Computed values

With r2SCAN, we obtain for orthorhombic K$_2$ReN$_3$ [Cmcm] a mean electron effective mass of 0.48 m_e.
With r2SCAN, we obtain for orthorhombic EuTiN$_2$ [Pmmn] a computed band gap of 0.0 eV.
With r2SCAN+rVV10, we obtain for tetragonal C$_2$O$_5$F$_2$ [P4$_1$2$_1$2] a mean electron effective mass of 4.50 m_e.
With r2SCAN, we obtain for orthorhombic SrAu$_{10}$Al$_2$ [Fmmm] a states at the Fermi level per eV per atom of its element (Sr 4d) of 0.22, a states at the Fermi level per eV per atom of its element (Au 5d) of 0.066 and a states at the Fermi level per eV per atom of its element (Al 3p) of 0.25.
Calculations on orthorhombic Li$_3$CuO$_2$ [Ibam] with r2SCAN yield a mean Bader basin volume (Li) of 2.9 Å³, a mean Bader basin volume (Cu) of 14.4 Å³ and a mean Bader basin volume (O) of 15.8 Å³.
Calculations on orthorhombic Gd$_3$GaO$_6$ [Cmc2$_1$] with r2SCAN yield a gap slope with pressure of 16.0 meV/GPa, a computed gap slope with log volume of -2.30 eV, a computed least direct gap slope with log volume of -1.96 eV, a log moment slope with log volume of 0.02 and a hydrostatic bulk modulus of 144 GPa.
Calculations on monoclinic CaAc$_2$IrO$_6$ [P2$_1$/c] with r2SCAN yield a net magnetic moment of 0.1 μB/atom.
With r2SCAN, we obtain for BaYZn2 [P4/mmm] a mean Bader charge (Ba) of 1.04 e, a mean Bader charge (Y) of 1.48 e and a mean Bader charge (Zn) of -1.26 e.
With r2SCAN shifted to the HSE06 gap, we obtain for Pb4Ti3TeO13 [R3m] a refractive index at 589 nm (across c) of 2.62 and a refractive index at 589 nm (along c) of 2.50.
With r2SCAN+rVV10, we obtain for tetragonal In$_4$Sb$_3$Se [I-42m] an interband ε2 (0.5 eV) of 9.6, an interband ε2 (0.75 eV) of 9.8, an interband ε2 (1 eV) of 2.7, an interband ε2 (1.25 eV) of 0.93, an interband ε2 (1.5 eV) of 0.56 and an interband ε2 (2 eV) of 3.7.
With r2SCAN, we obtain for tetragonal ordered ScAs$_{0.8}$P$_{0.2}$ [I4/m] (remark: metallic, and in good metals electrons carry most of the heat) a bulk over shear modulus of 1.51, a longitudinal sound speed of 6.22 km/s, a transverse sound speed of 3.69 km/s, a mean sound speed of 4.09 km/s, a Debye temperature of 447 K and a minimum lattice thermal conductivity of 1.0 W/(m K).
With r2SCAN+rVV10, we obtain for rhombohedral Sc$_3$Te$_4$ [R3m] an interband ε2 (3 eV) of 11 and an interband ε2 (5 eV) of 6.5.